{"formula": "amorphous Si44O66 cell representing SiOₓ at x = 1.5", "case": "one NH3 molecule, at one cell's bottleneck, in a ring of 9 Si and 6 O atoms, centred 1.85 Å from the nearest atom of the undisturbed glass, closest contact H to O 1.90 Å", "xc": "r2SCAN+rVV10", "remark": "the glass is a bond-switching model; for the intact gas, which may also react with the glass", "length of the hop over the barrier [Å]": 2.8, "largest net move of an atom of the glass in the hop over the barrier [Å]": 0.9, "barrier of that single hop from its shallower side (at coarser settings) [eV]": 0.30, "barrier of that single hop from its deeper side (at coarser settings) [eV]": 0.94}
{"formula": "a-GeSe2", "case": "one HCl molecule, bottleneck of one cell, d(center–nearest atom) = 1.69 Å in the unperturbed host, guest–host d_min = 2.20 Å for H···Se", "xc": "r2SCAN+rVV10", "remark": "a learned potential made the glass; the gas only turns or shifts at the saddle; the barrier is only a lower bound for its path; a lower path may be missing; the top is approximate, as no saddle converged", "length of the hop over the barrier [Å]": 0.5, "largest net move of an atom of the glass in the hop over the barrier [Å]": 1.9, "barrier of that single hop from its shallower side (at coarser settings) [eV]": 0.00, "barrier of that single hop from its deeper side (at coarser settings) [eV]": 0.62}
{"formula": "a-TiSi2O6", "case": "one Kr atom, at one cell's bottleneck, in a ring of 1 Ti, 7 Si and 8 O atoms, centred 1.77 Å from the nearest atom of the undisturbed glass, closest contact Kr to O 2.76 Å", "xc": "r2SCAN+rVV10", "remark": "a learned potential made the glass", "length of the hop over the barrier [Å]": 6.1, "largest net move of an atom of the glass in the hop over the barrier [Å]": 0.8, "barrier of that single hop from its shallower side (at coarser settings) [eV]": 1.69, "barrier of that single hop from its deeper side (at coarser settings) [eV]": 1.98}
{"formula": "amorphous GeO2", "case": "one Ar atom, at one cell's bottleneck, in a ring of 7 Ge and 7 O atoms, centred 1.51 Å from the nearest atom of the undisturbed glass, closest contact Ar to O 2.69 Å", "xc": "r2SCAN+rVV10", "remark": "a learned potential made the glass", "length of the hop over the barrier [Å]": 4.4, "largest net move of an atom of the glass in the hop over the barrier [Å]": 0.9, "barrier of that single hop from its shallower side (at coarser settings) [eV]": 0.67, "barrier of that single hop from its deeper side (at coarser settings) [eV]": 1.07}